Simulation summary

Q: What does r²SCAN+rVV10 give for Au2CuPbTe4 (Fmm2)?
A: The N(E) within ~0.4 eV of E$_F$ is 0.497 states/eV per atom.

Q: What does PBEsol give for Mo replacing Bi (Mo$_\text{Bi}$) (site 1 of 2) in La$_8$SnBi$_4$Te$_3$ (R$\bar{3}$m) (1/8 substitution)?
A: The N(E) within ~0.4 eV of E$_F$ is 0.506 states/eV per atom.

Q: What does LDA give for Lu replacing Y (Lu$_\text{Y}$) in MgYCu (P$\bar{6}$2m) (16.7% Lu doping)?
A: The N(E) within ~0.4 eV of E$_F$ is 0.838 states/eV per atom.

Q: What does LDA give for Sc$_8$C$_2$N$_3$ (C2/m)?
A: The N(E) within ~0.4 eV of E$_F$ is 0.591 states/eV per atom.

Task: estimate the r²SCAN+SOC result for the neutral Ti vacancy (V$_\text{Ti}$) (site 2 of 2) in Ti$_3$PtSe$_6$ (R$\bar{3}$) (periodic cell with 30 atoms).
Answer: N(E) within ~0.4 eV of E$_F$ 0.511 states/eV per atom

Task: estimate the PBEsol result for Cd replacing Fe (Cd$_\text{Fe}$) in L12 FePd$_3$ (1/8 substitution).
Answer: N(E) within ~0.4 eV of E$_F$ 0.947 states/eV per atom, spin polarization near E$_F$ -40.34 %, net μ$_{spin}$ per cell 29.31 μ_B and largest single-site spin moment (m$_{max}$) 3.302 μ_B

Q: What does PBEsol give for P replacing O (P$_\text{O}$) (site 2 of 4) in ordered Sr$_{0.5}$Ca$_{0.5}$RuO$_3$ (Amm2) (1/18 substitution)?
A: The N(E) within ~0.4 eV of E$_F$ is 0.665 states/eV per atom.

Task: estimate the HSE06 result for Pb replacing Ge (Pb$_\text{Ge}$) in LaRh$_6$Ge$_3$As (P$\bar{6}$m2) (1/9 substitution).
Answer: N(E) within ~0.4 eV of E$_F$ 0.263 states/eV per atom

Q: What does AM05 give for the neutral W vacancy (V$_\text{W}$) in NbWSi$_2$C$_4$ (P3m1) (periodic cell with 32 atoms)?
A: The N(E) within ~0.4 eV of E$_F$ is 0.300 states/eV per atom.

Task: estimate the r²SCAN+SOC result for Bi replacing Sc (Bi$_\text{Sc}$) (6-fold site) in Sc$_7$CBr$_{12}$ (R3) (14.3% Bi doping) (remark: doubtful: a missing or small moment may come from starting with too little spin, or none).
Answer: N(E) within ~0.4 eV of E$_F$ 0.362 states/eV per atom

Task: estimate the r2SCAN result for Ru substituting for Ir in BaIrO5 (P-1) (1 in 4).
Answer: N(E) within ~0.4 eV of E$_F$ 0.469 states/eV per atom

Q: What does vdW-DF-cx give for Cu replacing Rh (Cu$_\text{Rh}$) in L12 NbRh$_3$ (16.7% Cu doping)?
A: The N(E) within ~0.4 eV of E$_F$ is 0.552 states/eV per atom.

Task: estimate the HSE12s result for Cr$_2$Al$_3$ (P4$_1$32).
Answer: N(E) within ~0.4 eV of E$_F$ 0.511 states/eV per atom

Task: estimate the HSE06 result for Ni$_{11}$AsSi$_4$ (P4/mmm) (intermediate pair).
Answer: N(E) within ~0.4 eV of E$_F$ 0.454 states/eV per atom

Q: What does r2SCAN give for Au substituting for Pd (next to 4 La and 8 Pd) in LaPd6Bi (P4/mmm) (1 in 24)?
A: The N(E) within ~0.4 eV of E$_F$ is 0.352 states/eV per atom.

Task: estimate the HSE06 result for Ag replacing vanadium (Ag$_\text{V}$) in spinel Mg$_2$VO$_4$ (1/4 substitution).
Answer: N(E) within ~0.4 eV of E$_F$ 0.014 states/eV per atom and largest single-site spin moment (m$_{max}$) 0.822 μ_B

Q: What does rVV10 give for the neutral Te vacancy (V$_\text{Te}$) (site 1 of 4) in ordered Hf$_{0.75}$Ti$_{0.25}$SeTe (P3m1) (periodic cell with 36 atoms)?
A: The N(E) within ~0.4 eV of E$_F$ is 0.421 states/eV per atom.

Q: What does r²SCAN-L give for Ti$_2$PtAl$_3$ (Imma)?
A: The N(E) within ~0.4 eV of E$_F$ is 0.622 states/eV per atom.

Q: What does r2SCAN give for Ag replacing Sb (Ag$_\text{Sb}$) in ordered Hf$_2$BiSb$_{0.5}$P$_{0.5}$ (P$\bar{3}$m1) (1/4 substitution)?
A: The N(E) within ~0.4 eV of E$_F$ is 0.417 states/eV per atom.

Q: What does HISS give for Ni$_3$AuBi$_8$ (R$\bar{3}$)?
A: The N(E) within ~0.4 eV of E$_F$ is 0.361 states/eV per atom.

Task: estimate the BEEF-vdW result for Zr$_3$Ti$_3$NbN$_7$ (Cm).
Answer: N(E) within ~0.4 eV of E$_F$ 0.409 states/eV per atom

Task: estimate the r2SCAN result for the neutral Cu vacancy (V$_\text{Cu}$) in NbPdCu$_4$ (F$\bar{4}$3m) (periodic cell with 24 atoms).
Answer: N(E) within ~0.4 eV of E$_F$ 0.492 states/eV per atom

Task: estimate the r²SCAN+SOC result for Ta$_{16}$V$_2$N$_9$ (C2/m) (intermediate pair).
Answer: N(E) within ~0.4 eV of E$_F$ 0.398 states/eV per atom and defect–defect interaction energy (negative if attractive) -0.011 eV

Q: What does MS0 give for Zr2InAl (I4/mmm)?
A: The N(E) within ~0.4 eV of E$_F$ is 0.625 states/eV per atom.